With DFT (r2SCAN), we obtain for the 18 In atoms in amorphous In-Ga-Zn oxide (In:Ga:Zn = 1:1:2) (defect-free, quenched sample 8) (remark: not checked against measurements; a learned potential made the glass) a SD over atoms of the In 1s chemical shift (initial state) of 0.27 eV, an initial-state min(E_B) − ⟨E_B⟩ for In 1s of -0.57 eV and a largest positive deviation of the initial-state In 1s core-electron binding energy (CEBE) from its mean over the atoms of 0.45 eV.

Calculations on the 36 In atoms in amorphous InGaZnO_x (In/Ga/Zn molar ratio 3/2/1) (defect-free, quenched sample 8) with DFT (r2SCAN) (remark: not checked against measurements; a learned potential made the glass) yield a SD over atoms of the In 1s chemical shift (initial state) of 0.26 eV, an initial-state min(E_B) − ⟨E_B⟩ for In 1s of -0.42 eV and a largest positive deviation of the initial-state In 1s core-electron binding energy (CEBE) from its mean over the atoms of 0.68 eV.